DFT results

| compound | space group | functional | remark | mixing energy relative to IrGe2 and IrSi2 in the Pnnm structure [meV/atom] |
|---|---|---|---|---|
| orthorhombic IrSiGe | Pmn21 | vdW-DF-cx | doubtful: it includes the strain energy of another functional's geometry | -9.806 |